DFT results

At the HISS level, a Si DB with three O nearest neighbours near the Si(001)/SiO2 interface (model #2) (2.6 Å into the amorphous SiO2 from interface 1, total charge 0, reaction: Si• + NH3 → Si-NH2 + H) (remark: one path at one site in one model; the bonds that change differ from those named; the released atom ends up bonded, not free; only one step of a longer route, starting from an intermediate; not checked against measurements) shows a reverse barrier of 1.08 eV.
At the HISS level, a regular O atom near the interface of Al2O3 on As-terminated In0.5Ga0.5As(001) (1.5 Å into the amorphous Al2O3 from interface 1, the upper As-terminated (001) face of In0.5Ga0.5As against Al2O3, total charge +1, reaction: H in a bond of the channel → H on the interface's O) (remark: one path at one site in one model; an end point may not be fully relaxed; more than one step, with one saddle converged; not checked against measurements) shows a reverse barrier of 0.99 eV.
At the HSE06-D3(BJ)//r2SCAN+rVV10 level, the reaction NH3(g) + CH3* → NH2* + CH4(g) (exchange with a surface group; the molecule's H atom bonds to the surface group's C atom, and the rest of the molecule stays on the surface) at a surface Ga atom on otherwise clean GaN(10-10) surface (a neighbouring N bears H, 1.32 nm² cell) (remark: not checked against measurements; a higher saddle may lie on the way; the barrier may be largely the molecule's release from another site; the saddle covers only a later part of the step; the saddle covers only part of the step) shows a reverse barrier (from the adsorbed products) of 0.59 eV.
At the HSE06-D3(BJ)//r2SCAN+rVV10 level, the etch step (*NH)(*O)Si(OH)2 + H2O(g) + H2O(g) → (*NH)Si(OH)3 + *OH + H2O(g) (H2O breaking the Si-O back bond, with a second H2O as the proton's relay; once the site has reacted with 1 H2O) on a-Si2N2O with coverages of 1.7 nm⁻² for NH2, 3.4 nm⁻² for OH and 3.4 nm⁻² for NH (at the Si that starts bonded to O at 1.62, O at 1.63, O at 1.66 and N at 1.71 Å, whose 1.66 Å bond breaks, 1.18 nm² cell) (remark: r2SCAN+rVV10 missed its lab check on barriers; a higher saddle may lie on the way; its edge-sharing tetrahedra may be unusually reactive; one patch of a glass that a learned potential made; one site of one small amorphous model; the saddle covers only a later part of the step; the saddle covers only part of the step; the surface is metastable, as it has a lower form) shows a reverse barrier (from the adsorbed products) of 1.14 eV.
According to r2SCAN+rVV10, the reaction O-H* + SiMe3(NHSiMe3) + MeNH2 → O-SiMe3* + SiMe3(NH2) + MeNH2 (first ligand exchange) on OH-terminated α-cristobalite SiO2(101) with 4.9 OH nm⁻² as single silanols (1.63 nm² cell) (remark: this method missed its lab check on barriers; a higher saddle may lie on the way; a lower path may exist; the saddle covers only a later part of the step; the saddle covers only part of the step) has a reverse barrier (from an intermediate) of 0.07 eV.
According to r2SCAN+rVV10, the etch step *RuF3 + *F → RuF4(g) (the Ru is an adatom, and takes F from the terrace) on RuAl(110) with 9.0 fluorine atoms per square nanometre on the terrace (1.00 nm² cell) (remark: not checked against measurements; includes a rearrangement of the surface; its electronic state is in doubt; other bonds change too; r2SCAN+rVV10's magnetism here may be an artefact; the saddle may be that of another motion) has a reverse barrier (from the adsorbed products) of 0.11 eV.
At the HSE06-D3(BJ)//r2SCAN+rVV10 level, the etch step PF3(g) → F (on 1 Al) + PF2 (on 2 Al and 1 O) (PF3 breaking its P-F bond) on bare α-Al2O3(1-102) (1.22 nm² cell) (remark: not checked against measurements; the path starts from an adduct; the saddle covers only a later part of the step; the saddle covers only part of the step) shows a reverse barrier of 0.16 eV.
At the HSE06-D3(BJ)//r2SCAN+rVV10 level, the etch step (*Ge)2(*GeBr)GeBr + F(g) → (*Ge)2GeBrF + *GeBr• (F• breaking the Ge-Ge dimer bond) on (2×1)-reconstructed Ge(100) carrying one Br on every dimer atom (1.28 nm² cell) (remark: this method missed its lab check on barriers; a barrierless path may exist; any barrier to the etchant's arrival is left out; its electronic state is in doubt; semilocal DFT tends to lower or remove radicals' barriers; the saddle covers only a later part of the step; the saddle covers only part of the step) shows a reverse barrier of 0.26 eV.